DFT results

YSc2AlN4 [Cmmm], Si substituting for N (next to 1 Al, 4 Sc and 1 Y), 1 in 16 by r²SCAN+SOC => substitution energy 7.13 eV
Cr2B [I4/mcm], Cl substituting for B, 1 in 8 by DFT-HSE06 => substitution energy 5.13 eV
TaRuCoZn [F-43m], Pt substituting for Ru, 1 in 8 by DFT-PBEsol => substitution energy -0.10 eV
SrTiO3 [Imma], Ta substituting for Ti, 1 in 6 by DFT-r2SCAN => substitution energy 0.76 eV
monoclinic Nb2CoSi2 [C2/m], substitutional Al impurity at the Co site, 1 in 6 by DFT-r2SCAN => substitution energy 1.18 eV
orthorhombic Mg2Ag5Cu [Pbam], substitutional Zn impurity at the Mg site, 1 in 8 by MACE-MPA-0 (machine-learned potential) => substitution energy 0.46 eV
triclinic Cd5Zn5S8Te2 [P1], substitutional In impurity at the Cd site (site 5 of 5), 1 in 10 by MACE-MPA-0 (machine-learned potential) => substitution energy 0.45 eV
trigonal ZrRuAl [P31m], substitutional Zn impurity at the Al site, 1 in 9 by DFT-HSE06 => substitution energy 0.97 eV
tetragonal Cs2CaI4 [I4/mmm], substitutional Br impurity at the I site (2-fold site), 1 in 20 by SevenNet-l3i5 (machine-learned potential) => substitution energy -0.43 eV
trigonal Sn3Ge2Si7 [P3m1], substitutional C impurity at the Si site (site 7 of 7), 1 in 21 by SG4 => substitution energy 1.12 eV
monoclinic LiFeW2O8 [C2/c], substitutional Ti impurity at the Fe site, 1 in 4 by DFT-PBEsol (remark: not the ground state; doubtful: two programs disagree under PBEsol) => substitution energy -5.64 eV
CrB-type scandium monosilicide, substitutional Fe impurity at the Sc site, 1 in 14 by DFT-HSE06 => substitution energy 2.49 eV
monoclinic BaMgSnAs2 [Cc], substitutional Ca impurity at the Ba site, 1 in 6 by DFT-PBEsol => substitution energy 0.57 eV
BaCu2P2 [Cmme], Te substituting for P (4-fold site), 1 in 12 by DFT-HSE06 (remark: doubtful: this method may have relaxed the cell to another structure than the given one) => substitution energy -0.17 eV
tetragonal Pd9Al2Bi [P4/mmm], substitutional Cd impurity at the Bi site, 1 in 4 by DFT-HSE06 => substitution energy -0.47 eV
rhombohedral Au3Sb2 [R-3m], substitutional As impurity at the Sb site, 1 in 14 by DFT-HSE06 => substitution energy 0.43 eV
tetragonal TaWGeSi3 [P4mm], substitutional Nb impurity at the W site, 1 in 4 by DFT-PBEsol => substitution energy -0.66 eV
Sr2HfPtO6 [C2/m], Bi substituting for Hf, 1 in 4 by DFT-HSE06 (remark: doubtful: it includes the strain energy of another functional's geometry) => substitution energy 9.75 eV
stannite Cu2ZnGeTe4, substitutional Sn impurity at the Ge site, 1 in 4 by DFT-HSE06 => substitution energy -0.32 eV
MnFe6Ge [P-6m2], Cr substituting for Fe (site 2 of 2), 1 in 18 by DFT-r2SCAN (remark: doubtful) => substitution energy 0.17 eV
luzonite (Cu3AsS4), substitutional Fe impurity at the Cu site (site 1 of 2), 1 in 12 by r²SCAN+rVV10 => substitution energy 0.06 eV
PuOsB4 [Cmmm], Ru substituting for Os, 1 in 4 by PET-OMat-S (machine-learned potential) (remark: not the ground state) => substitution energy -0.27 eV
Heusler-type trimanganese silicide, substitutional Fe impurity at the Si site, 1 in 8 by mBEEF (remark: doubtful: it includes the strain energy of another functional's geometry) => substitution energy 3.77 eV
tetragonal Sn5Ge7 [P-4m2], substitutional In impurity at the Ge site (site 4 of 4), 1 in 14 by PET-OMAD-S (machine-learned potential) => substitution energy 0.42 eV